Q: What does r2SCAN+rVV10 give for bis(acetylacetonato)dicarbonylruthenium adsorbed on Pt (111), bare (slab cell with a surface area of 1.67 nm²) (remark: the adsorbed molecule has a nearly broken bond)?
A: The d(C_ads–Pt_surf), shortest is 2.00 Å, the d(Ru_ads–Pt_surf), shortest is 2.62 Å, the d(O_ads–Pt_surf), shortest is 2.14 Å, the max. Δd/d_0 of the molecule's Ru-O bonds on adsorption is 115 % and the net Bader charge of the adsorbed molecule is 0.01 e.